Computed values

Formula & Symmetry & Method & B$_0$ [GPa] \\
\hline
La3YNi4 & Pmm2 & r²SCAN & 59 \\
MnRh$_3$Ga$_2$ & P-3m1 & r²SCAN & 202 \\
C$_{22}$H$_{24}$Cd$_2$N$_{10}$O$_{12}$S$_2$ & P-1 & r2SCAN+rVV10 & 13 \\
NiRu$_5$ & Amm2 & r²SCAN & 318 \\